DFT results

## gaseous NbCl5(NCMe), name: (acetonitrile)pentachloroniobium
r2SCAN-D4//ωB97X-D3(BJ) results
remark: not checked against measurements; the ion may have a lower form
adiabatic electron affinity (the anion is in loosely held pieces): 2.64 eV

## V_Ga near the interface of an Al2O3 layer on the As-terminated In0.5Ga0.5As(001) surface, In0.5Ga0.5As side of interface 2, 5.4 Å in, lower (001) face of In0.5Ga0.5As with As termination against Al2O3, 4 As first neighbours
HSE results
remark: one site in one model; the defect moves or rebonds away from this site; this method missed its lab check
isotropic In-115 hyperfine coupling of the atom with the most spin (charge state 0): -307.8 MHz

## titanium carbosilicide [P6_3/mmc, No. 194], vacancy-mediated migration of Rh, on the Si sublattice, in a pair with one Si vacancy
r²SCAN results
remark: not checked against measurements; a lower path may be missing; activation energies built on it missed their lab check
migration barrier (within the (001) plane): 0.74 eV
top of the highest hop in which the guest moves (above the lowest guest-vacancy pair): 0.39 eV

## a Si dangling bond (backed by two Si and one O) near the interface of HfO2 on Si(001), 0.6 Å into the Si from interface 2, the lower (001) face of Si against HfO2, total charge 0, reaction: Si• + H2 → Si-H + H
HSE results
remark: one path at one site in one model; this method missed its lab check
reaction energy from separated reactants to separated products: 0.96 eV

## palladium monosilicide [Pnma, No. 62], MnP structure with b < a < c, under uniaxial tensile stress in the [001] direction
r²SCAN results
strain energy (at 15% tensile strain): 95.1 meV/atom
strain energy (at 17.5% tensile strain): 118.3 meV/atom
strain energy (at 20% tensile strain): 139.3 meV/atom

## monoclinic hafnium(IV) oxide, Sn–W complex (Sn_{Hf}–W_{Hf}), charge 0, spin 1, about C1 symmetry, nucleus: Hf with 7 O at 2.05 to 2.25 Å, 3.42 Å from the atom with the most spin
HSE results
remark: hardly checked against measurements for such a metal; the isotropic part lacks core polarization
isotropic ¹⁷⁷Hf hyperfine coupling a: 8.09 MHz
axial ¹⁷⁷Hf hyperfine coupling b (A∥ = a + 2b): 0.28 MHz

## Ni(CH2CHCH2)2 adsorbed on Ni-terminated δ-Ni2Si(100) (axes b < a < c) precovered with 6.7 CH3 per nm², 1.05 nm² cell
rev-vdW-DF2 results
remark: this method missed its lab check on clean surfaces; it binds differently on the clean surface
change in adsorption energy from the clean surface (positive if weaker): 2.56 eV

## α-cristobalite SiO2(101) with 4.9 single silanols per nm², reaction O-Mn(EtCp)* + N2H4 → O-Mn(NHNH2)* + EtCpH (co-reactant's ligand exchange; following O-H* + Mn(EtCp)2 → O-Mn(EtCp)* + EtCpH; the grafted Mn is bonded to one O and one OH of the surface), 1.63 nm² cell
r2SCAN+rVV10 results
remark: this method missed its lab check on barriers
activation barrier (from the adsorbed state): 1.01 eV
transition-state energy (relative to the separated reactants): 0.02 eV
reverse barrier (from the adsorbed products): 0.22 eV
overall barrier (largest rise from any state to a later one, desorption included): 1.77 eV

## aluminium nitride, Mg–Ti complex (Mg_{Al}–Ti_{Al}), charge +1, spin 1/2, about Cs symmetry, nucleus: N with 3 Al at 1.91 Å and 1 Mg at 2.21 Å, with the most spin
HSE results
net p spin on the atom (in its PAW sphere): 0.431 electrons

## rutile TiO2 [P42/mnm], Al on Ti's site next to F on O's site, charge -1, spin 1/2, about C1 symmetry, nucleus: Al with 5 O at 1.87 to 1.95 Å and 1 F at 1.91 Å, part of the defect, 3.48 Å from the atom with the most spin
PBEsol on HSE06 geometries results
quadrupole coupling eQVzz/h of ²⁷Al: -4.38 MHz
net spin on the atom (in its Voronoi cell): 0.000 electrons

## non-crystalline Ga-Zn oxide of metal composition Ga:Zn = 2:1, O atom (bonded to 1 Ga and 2 Zn; 3.36 Å from the defect) at interstitial H (charge -1; as H on metal; nearest metals Ga at 1.6 Å, Ga at 2.7 Å, Zn at 2.8 Å, Zn at 3.0 Å and Ga at 3.0 Å)
r²SCAN results
remark: not checked against measurements; a learned potential made the glass; usually not the lowest form at this charge; includes a lasting rearrangement of the glass; without the cell's charged background, about 0.2 eV higher per unit of positive charge; with the core hole its sign may differ
initial-state O 1s binding-energy shift (relative to its element's mean in the defect-free film): -0.78 eV
initial-state O 1s binding-energy shift (relative to the same atom without the defect): -0.53 eV

## CuAu-type GaInAs2, Be–Si complex (Be_{Ga}–Si_{In}), alternating In and Ga (001) planes (real alloy largely random), charge state 0
r²SCAN results
remark: such values missed their lab check, which had only other elements; one k-point can split like atoms by about 0.3 eV
initial-state Ga 2p binding-energy shift from the perfect crystal (mean over 2 atoms 3.5 Å from the defect's centre): 0.08 eV
initial-state In 3d binding-energy shift from the perfect crystal (mean over 2 atoms 3.5 Å from the defect's centre): 0.01 eV
initial-state In 3d binding-energy shift from the perfect crystal (one atom 4.6 Å from the defect's centre): -0.08 eV
initial-state Ga 2p binding-energy shift from the perfect crystal (one atom 5.4 Å from the defect's centre): -0.10 eV
initial-state In 3d binding-energy shift from the perfect crystal (one atom 5.5 Å from the defect's centre): -0.09 eV
initial-state Ga 2p binding-energy shift from the perfect crystal (one atom 6.2 Å from the defect's centre): 0.17 eV